First-principles data

Calculations on Mg4Ag4Ga3 [C2/m] with DFT (r2SCAN) yield a reflectance at 450 nm of 77 %, a reflectance at 550 nm of 72 %, a reflectance at 633 nm of 71 % and a reflectance at 650 nm of 71 %.
With DFT (r2SCAN), we obtain for Ca8RhAg2 [C2/m] a reflectance at 450 nm of 55 %, a reflectance at 550 nm of 60 %, a reflectance at 633 nm of 61 % and a reflectance at 650 nm of 62 %.